Computed values

Q: What does r2SCAN give for an O atom (bonded to 3 In; 2.58 Å from the defect) at an O vacancy with one H 4.0 Å away (charge -1; as H on metal; the missing O was bonded to 1 In, 1 Ga and 1 Zn; the metals nearest to the vacant site are Ga at 1.4 Å, In at 1.7 Å, Zn at 2.2 Å, Zn at 3.3 Å and In at 3.5 Å) in amorphous InGaZnO4 (remark: such values missed their lab check; a learned potential made the glass; metals trap two of the electrons, and in HSE06 such forms are almost never as stable as charge +1)?
A: The oxygen-17 quadrupolar coupling C_Q is 5.33 MHz and the η (EFG) is 0.50.

Task: estimate the LAK on r2SCAN geometries result for an O atom (bonded to 2 In and 1 Ga at 1.86 to 2.19 Å) in amorphous ternary oxide containing indium and gallium in a mole ratio of 1 to 1 (pristine, quenched model 5) (remark: such values missed their lab check; a learned potential made the glass; the sign means little, as η is near 1).
Answer: oxygen-17 quadrupolar coupling C_Q -3.75 MHz

Q: What does LAK on r2SCAN geometries give for an O atom (bonded to 4 Zn at 1.88 to 1.99 Å) (the lower in coupling of 2 such) in amorphous ternary oxide containing indium and zinc in a mole ratio of 1 to 3 (pristine, quenched model 6) (remark: such values missed their lab check; a learned potential made the glass)?
A: The oxygen-17 quadrupolar coupling C_Q is -1.42 MHz.

Task: estimate the HSE06 on r2SCAN geometries result for an O atom (bonded to 2 Ga and 2 Zn; 2.12 Å from the defect) at interstitial H (charge +1; as a hydroxyl; nearest metals Zn at 2.4 Å, Ga at 2.4 Å, Ga at 2.5 Å, Zn at 2.6 Å and Ga at 2.7 Å) in amorphous Ga-Zn oxide (Ga:Zn = 2:1) (remark: such values missed their lab check; a learned potential made the glass).
Answer: oxygen-17 quadrupolar coupling C_Q -3.43 MHz

Q: What does r2SCAN give for an O atom (bonded to 1 Ga and 2 Zn; 3.57 Å from the defect) at an O vacancy holding one H (charge -1; as H on metal; the missing O was bonded to 1 In, 1 Ga and 1 Zn; nearest metals Zn at 2.2 Å, Ga at 2.2 Å, In at 2.5 Å, Ga at 2.8 Å and Zn at 3.1 Å) in amorphous 1:4:1 indium-gallium-zinc oxide (remark: such values missed their lab check; a learned potential made the glass; it may ionize in a larger cell; metals trap two of the electrons, and in HSE06 such forms are almost never as stable as charge +1; the sign means little, as η is near 1)?
A: The oxygen-17 quadrupolar coupling C_Q is -3.47 MHz and the η (EFG) is 0.94.

Task: estimate the HSE06 on r2SCAN geometries result for an O atom (bonded to 1 In, 2 Ga and 1 Zn; to 2 Ga and 1 Zn without the defect; 3.82 Å from the defect) at an O vacancy (charge +2; the missing O was bonded to 1 In, 2 Ga and 1 Zn; nearest metals Zn at 2.4 Å, Ga at 2.5 Å, In at 2.8 Å, Ga at 2.9 Å and Ga at 3.5 Å) in amorphous 3:2:1 indium-gallium-zinc oxide (remark: such values missed their lab check; a learned potential made the glass).
Answer: oxygen-17 quadrupolar coupling C_Q 3.24 MHz

Task: estimate the HSE06 on r2SCAN geometries result for an O atom (bonded to 3 In and 1 Ga; 2.82 Å from the defect) at an O vacancy holding one H (charge -1; as H on metal; the missing O was bonded to 2 In and 1 Ga; nearest metals In at 1.9 Å, In at 2.0 Å, Ga at 2.8 Å, In at 3.4 Å and In at 3.4 Å) in amorphous ternary oxide containing indium and gallium in a mole ratio of 2 to 1 (remark: such values missed their lab check; a learned potential made the glass; it may ionize in a larger cell; metals trap two of the electrons, and in HSE06 such forms are almost never as stable as charge +1; includes a lasting rearrangement of the glass).
Answer: oxygen-17 quadrupolar coupling C_Q 2.94 MHz

Q: What does HSE06 on r2SCAN geometries give for an O atom (bonded to 2 Ga and 2 Zn; 3.36 Å from the defect) at an O vacancy (charge +2; the missing O was bonded to 3 Ga and 1 Zn; nearest metals Ga at 2.1 Å, Ga at 2.3 Å, Ga at 2.3 Å, Zn at 2.4 Å and Ga at 3.0 Å) in amorphous In-Ga-Zn oxide (In:Ga:Zn = 1:3:2) (remark: such values missed their lab check; a learned potential made the glass)?
A: The oxygen-17 quadrupolar coupling C_Q is 0.78 MHz.

Task: estimate the HSE06 on r2SCAN geometries result for an O atom (bonded to 1 Ga and 2 Zn; 3.20 Å from the defect) at an O vacancy with one H 4.0 Å away (charge -1; as H on metal; the missing O was bonded to 1 Ga and 2 Zn; the metals nearest to the vacant site are Zn at 1.4 Å, Zn at 1.7 Å, Ga at 2.1 Å, Ga at 3.1 Å and Zn at 3.2 Å) in amorphous Ga-Zn oxide (Ga:Zn = 1:2) (remark: such values missed their lab check; a learned potential made the glass; metals trap two of the electrons, and in HSE06 such forms are almost never as stable as charge +1).
Answer: oxygen-17 quadrupolar coupling C_Q 6.57 MHz

Q: What does LAK on r2SCAN geometries give for an O atom (bonded to 1 In and 2 Ga; 3.93 Å from the defect) at interstitial H (charge -1; as a hydroxyl; nearest metals Ga at 2.4 Å, In at 2.6 Å, Ga at 2.7 Å, Ga at 2.8 Å and Ga at 3.1 Å) in amorphous ternary oxide containing indium and gallium in a mole ratio of 1 to 2 (remark: such values missed their lab check; a learned potential made the glass; metals trap two of the electrons, and in HSE06 such forms are almost never as stable as charge +1; includes a lasting rearrangement of the glass)?
A: The oxygen-17 quadrupolar coupling C_Q is 2.87 MHz.

Task: estimate the LAK on r2SCAN geometries result for an O atom (bonded to 2 Ga and 1 Zn at 1.82 to 2.04 Å) in amorphous 2:3:1 indium-gallium-zinc oxide (pristine, quenched model 6) (remark: such values missed their lab check; a learned potential made the glass).
Answer: oxygen-17 quadrupolar coupling C_Q 5.07 MHz

Task: estimate the r2SCAN result for an O atom (bonded to 1 In and 3 Zn; 2.88 Å from the defect) at interstitial H (charge -1; as a hydroxyl; nearest metals Zn at 2.5 Å, Zn at 2.6 Å, Zn at 2.6 Å, Ga at 2.7 Å and In at 2.7 Å) in amorphous 2:1:3 indium-gallium-zinc oxide (remark: such values missed their lab check; a learned potential made the glass; it may ionize in a larger cell; metals trap two of the electrons, and in HSE06 such forms are almost never as stable as charge +1).
Answer: oxygen-17 quadrupolar coupling C_Q -1.96 MHz and η (EFG) 0.32

Task: estimate the r2SCAN result for an O atom (bonded to 1 In and 2 Zn; 2.92 Å from the defect) at interstitial H (charge +1; as a hydroxyl; nearest metals Zn at 2.5 Å, In at 2.6 Å, In at 2.6 Å, Zn at 2.7 Å and In at 2.8 Å) in amorphous ternary oxide containing indium and zinc in a mole ratio of 2 to 1 (remark: such values missed their lab check; a learned potential made the glass).
Answer: oxygen-17 quadrupolar coupling C_Q 3.94 MHz and η (EFG) 0.66

Q: What does r2SCAN give for an O atom (bonded to 2 In and 2 Zn; 3.03 Å from the defect) at an O vacancy (charge 0; the missing O was bonded to 2 In and 2 Zn; nearest metals Zn at 1.6 Å, In at 1.9 Å, In at 2.4 Å, Zn at 2.6 Å and Ga at 3.3 Å) in amorphous 1:1:2 indium-gallium-zinc oxide (remark: such values missed their lab check; a learned potential made the glass)?
A: The oxygen-17 quadrupolar coupling C_Q is 2.82 MHz and the η (EFG) is 0.59.

Q: What does r2SCAN with semicore states give for an O atom (bonded to 2 In and 2 Zn at 1.94 to 2.20 Å) in amorphous ternary oxide containing indium and zinc in a mole ratio of 1 to 2 (pristine, quenched model 3) (remark: such values missed their lab check; a learned potential made the glass)?
A: The oxygen-17 quadrupolar coupling C_Q is -1.60 MHz.

Q: What does HSE06 on r2SCAN geometries give for an O atom (of a hydroxyl; neighbours Zn at 2.16 Å (which has 4 O), Zn at 2.19 Å (4 O), Zn at 2.19 Å (4 O); H at 0.974 Å; 0.97 Å from the defect) at interstitial H (charge -1; as a hydroxyl; nearest metals Zn at 2.3 Å, Zn at 2.5 Å, Zn at 2.8 Å, Zn at 3.0 Å and Zn at 3.4 Å) in amorphous ternary oxide containing gallium and zinc in a mole ratio of 1 to 5 (remark: such values missed their lab check; a learned potential made the glass; metals trap two of the electrons, and in HSE06 such forms are almost never as stable as charge +1; includes a lasting rearrangement of the glass)?
A: The oxygen-17 quadrupolar coupling C_Q is -5.62 MHz and the η (EFG) is 0.31.

Task: estimate the r2SCAN result for an O atom (bonded to 1 Ga and 2 Zn; 3.40 Å from the defect) at an O vacancy (charge 0; the missing O was bonded to 2 Ga and 1 Zn; nearest metals Ga at 1.5 Å, Ga at 1.6 Å, Zn at 2.3 Å, Zn at 3.3 Å and Ga at 3.6 Å) in amorphous ternary oxide containing gallium and zinc in a mole ratio of 1 to 1 (remark: such values missed their lab check; a learned potential made the glass; the sign means little, as η is near 1).
Answer: oxygen-17 quadrupolar coupling C_Q 4.41 MHz and η (EFG) 0.91

Task: estimate the r2SCAN with semicore states result for an O atom (bonded to 4 In at 2.10 to 2.41 Å) in non-crystalline In$_2$O$_3$ (pristine, quenched model 6) (remark: such values missed their lab check; a learned potential made the glass).
Answer: oxygen-17 quadrupolar coupling C_Q 2.38 MHz

Task: estimate the LAK on r2SCAN geometries result for an O atom (bonded to 1 In and 2 Ga; 3.82 Å from the defect) at interstitial H (charge +1; as a hydroxyl; nearest metals Ga at 2.5 Å, In at 2.6 Å, Ga at 2.6 Å, In at 2.6 Å and Ga at 2.7 Å) in amorphous ternary oxide containing indium and gallium in a mole ratio of 1 to 5 (remark: such values missed their lab check; a learned potential made the glass).
Answer: oxygen-17 quadrupolar coupling C_Q 5.55 MHz

Task: estimate the LAK on r2SCAN geometries result for an O atom (bonded to 3 In; 3.72 Å from the defect) at an O vacancy (charge 0; the missing O was bonded to 3 In; nearest metals In at 1.8 Å, In at 1.9 Å, In at 2.4 Å, Zn at 3.0 Å and In at 3.8 Å) in amorphous ternary oxide containing indium and zinc in a mole ratio of 5 to 1 (remark: such values missed their lab check; a learned potential made the glass).
Answer: oxygen-17 quadrupolar coupling C_Q 4.51 MHz

Q: What does r2SCAN give for an O atom (bonded to 2 In and 1 Zn; 2.97 Å from the defect) at an O vacancy (charge 0; the missing O was bonded to 3 In and 1 Zn; nearest metals In at 2.0 Å, In at 2.1 Å, Zn at 2.5 Å, In at 2.7 Å and Zn at 2.9 Å) in amorphous 3:1:1 indium-gallium-zinc oxide (remark: such values missed their lab check; a learned potential made the glass; it may ionize in a larger cell)?
A: The oxygen-17 quadrupolar coupling C_Q is 4.54 MHz and the η (EFG) is 0.74.

Q: What does HSE06 on r2SCAN geometries give for an O atom (bonded to 3 In and 1 Zn; 2.80 Å from the defect) at an O vacancy with one H 2.1 Å away (charge -1; as H on metal; the missing O was bonded to 3 In; the metals nearest to the vacant site are In at 1.8 Å, In at 2.1 Å, In at 2.5 Å, In at 3.7 Å and In at 3.7 Å) in amorphous 3:1:2 indium-gallium-zinc oxide (remark: such values missed their lab check; a learned potential made the glass; the structure isn't a minimum in HSE06; it may ionize in a larger cell; metals trap two of the electrons, and in HSE06 such forms are almost never as stable as charge +1)?
A: The oxygen-17 quadrupolar coupling C_Q is -2.13 MHz.

Q: What does LAK on r2SCAN geometries give for an O atom (bonded to 2 In and 1 Ga; 2.63 Å from the defect) at interstitial H (charge +1; as a hydroxyl; nearest metals Zn at 2.5 Å, Ga at 2.5 Å, Zn at 2.5 Å, In at 2.7 Å and In at 2.7 Å) in amorphous In-Ga-Zn oxide (In:Ga:Zn = 2:1:2) (remark: such values missed their lab check; a learned potential made the glass; includes a lasting rearrangement of the glass)?
A: The oxygen-17 quadrupolar coupling C_Q is 3.60 MHz.

Q: What does LAK on r2SCAN geometries give for an O atom (bonded to 2 In and 1 Zn; 3.07 Å from the defect) at an O vacancy with one H 3.7 Å away (charge -1; as H on metal; the missing O was bonded to 4 In; the metals nearest to the vacant site are Ga at 1.7 Å, In at 1.7 Å, In at 1.8 Å, In at 3.2 Å and Zn at 3.6 Å) in amorphous 4:1:1 indium-gallium-zinc oxide (remark: such values missed their lab check; a learned potential made the glass; it may ionize in a larger cell; metals trap two of the electrons, and in HSE06 such forms are almost never as stable as charge +1)?
A: The oxygen-17 quadrupolar coupling C_Q is 4.45 MHz.